First-principles data

[mTASK] MgCd2S3, (10-10) film, about 10 Å thick ({211} on the underlying cubic axes), with Hg for the outermost Cd: conduction band minimum below the vacuum level = 4.24 eV
[HSE06 hybrid DFT] CaTiN2 in Pmmn, (100) surface, 3.6 Å film: conduction band minimum below the vacuum level = 1.35 eV